DFT results

r2SCAN+rVV10//rev-vdW-DF2 run on *Ru(C2H5) + *O → *Ru(CH3CH) + *OH on Ru(10-11) (remark: this method puts whole depositions too far uphill) finished: ΔE of reaction with adsorbates at infinite separation = 0.33 eV
RPBE//rev-vdW-DF2 run on the reaction CH3C(CH2)OH* → CH3C(CH)OH* + H* on Mo(110) (remark: not checked against measurements) finished: ΔE of reaction with adsorbates at infinite separation = -0.54 eV